DFT results

SrLaNi2Sb2 (P-3m1)
functional: HSE06
elastic constant C33: 97.62 GPa
elastic constant C44: 36.11 GPa
Poisson's ratio (Hill average): 0.310
longitudinal speed of sound in a polycrystal: 4.114 km/s
transverse speed of sound in a polycrystal: 2.160 km/s
elastic Debye temperature: 247.8 K

Hg3Cd5S8 (R3m)
functional: PBEsol
elastic constant C33: 94.22 GPa
elastic constant C44: 14.60 GPa
Poisson's ratio (Hill average): 0.373
longitudinal speed of sound in a polycrystal: 3.761 km/s
transverse speed of sound in a polycrystal: 1.693 km/s
elastic Debye temperature: 194.6 K

hexagonal Cu$_2$IrZn$_3$Zr$_3$ (P$\bar{6}$2m, hexagonal)
functional: PBEsol
elastic constant C33: 159.8 GPa
elastic constant C44: 65.22 GPa
Poisson's ratio (Hill average): 0.317
longitudinal speed of sound in a polycrystal: 4.915 km/s
transverse speed of sound in a polycrystal: 2.546 km/s
elastic Debye temperature: 337.9 K

Co2AlSi2 (P-3m1)
functional: PBEsol
elastic constant C33: 433.4 GPa
elastic constant C44: 86.06 GPa
Poisson's ratio (Hill average): 0.266
longitudinal speed of sound in a polycrystal: 7.783 km/s
transverse speed of sound in a polycrystal: 4.394 km/s
elastic Debye temperature: 634.8 K

RaPbSe₂ (R3̄m, rhombohedral)
functional: PBEsol
elastic constant C33: 64.00 GPa
elastic constant C44: 36.10 GPa
Poisson's ratio (Hill average): 0.287
longitudinal speed of sound in a polycrystal: 3.165 km/s
transverse speed of sound in a polycrystal: 1.731 km/s
elastic Debye temperature: 178.8 K

rhombohedral AgF$_6$Na (R$\bar{3}$, rhombohedral)
functional: PBEsol
elastic constant C33: 25.47 GPa
elastic constant C44: 12.43 GPa
transverse speed of sound in a polycrystal: 1.395 km/s
elastic Debye temperature: 188.6 K

HfTiSi (P4/nmm)
functional: HISS
elastic constant C33: 332.0 GPa
elastic constant C44: 107.3 GPa
Poisson's ratio (Hill average): 0.271

tetragonal CuLa$_2$ (I4/mcm, tetragonal)
functional: HSEsol
elastic constant C33: 38.14 GPa
elastic constant C44: 4.05 GPa
Poisson's ratio (Hill average): 0.425
longitudinal speed of sound in a polycrystal: 2.649 km/s
transverse speed of sound in a polycrystal: 0.955 km/s
elastic Debye temperature: 106.4 K

trigonal Se$_5$Sn$_3$Te (P3m1, trigonal)
functional: rVV10
elastic constant C33: 32.28 GPa
elastic constant C44: 8.03 GPa
Poisson's ratio (Hill average): 0.324

Ta8Co3C (P422)
functional: PBEsol
elastic constant C33: 403.9 GPa
elastic constant C44: 111.2 GPa
Poisson's ratio (Hill average): 0.314
longitudinal speed of sound in a polycrystal: 5.001 km/s
transverse speed of sound in a polycrystal: 2.603 km/s
elastic Debye temperature: 355.6 K

tetragonal InPd$_7$ (I4/mmm, tetragonal)
functional: PBEsol
elastic constant C33: 225.5 GPa
elastic constant C44: 81.69 GPa
Poisson's ratio (Hill average): 0.373
longitudinal speed of sound in a polycrystal: 4.668 km/s
transverse speed of sound in a polycrystal: 2.099 km/s
elastic Debye temperature: 285.4 K

NbNi6Ga (P4/mmm)
functional: PBEsol
elastic constant C33: 306.1 GPa
elastic constant C44: 137.2 GPa
Poisson's ratio (Hill average): 0.294
longitudinal speed of sound in a polycrystal: 6.208 km/s
transverse speed of sound in a polycrystal: 3.354 km/s
elastic Debye temperature: 494.9 K

trigonal Sb$_2$Sn$_2$Te$_5$ (P$\bar{3}$m1, trigonal)
functional: rVV10
elastic constant C33: 48.70 GPa
elastic constant C44: 31.76 GPa
Poisson's ratio (Hill average): 0.244

tetragonal BInTi$_2$Zr (P4/mmm, tetragonal)
functional: PBEsol
elastic constant C33: 303.4 GPa
elastic constant C44: 67.92 GPa
Drude plasma energy (mean over directions): 3.091 eV
Drude plasma energy (in the basal plane): 3.032 eV
Drude plasma energy (along c): 3.206 eV
resistivity times mean free path, ρλ (mean over directions): 15.01 10⁻¹⁶ Ω m²

NaSrRhF6 (P312)
functional: PBEsol
elastic constant C33: 67.75 GPa
elastic constant C44: 35.10 GPa
Poisson's ratio (Hill average): 0.338
longitudinal speed of sound in a polycrystal: 4.619 km/s
transverse speed of sound in a polycrystal: 2.283 km/s
elastic Debye temperature: 309.0 K

tetragonal Al$_2$CS (I$\bar{4}$2d, tetragonal)
functional: PBEsol
elastic constant C33: 169.4 GPa
elastic constant C44: 94.00 GPa
Poisson's ratio (Hill average): 0.260
longitudinal speed of sound in a polycrystal: 8.760 km/s
transverse speed of sound in a polycrystal: 4.986 km/s
elastic Debye temperature: 666.4 K